| compound | symmetry | method | average DOS within approximately ±0.4 eV of the Fermi level [states/eV per atom] |
|---|---|---|---|
| AlIrRhZn | P-43m | r²SCAN+SOC | 0.280 |